zinc-blende AlP by GGA-PBEsol → volume 20.5 Å³ per atom
trigonal AlB2N3(11-20) surface (P3m1), 8.2 Å film by HSE06@PBE → calculated band gap 3.65 eV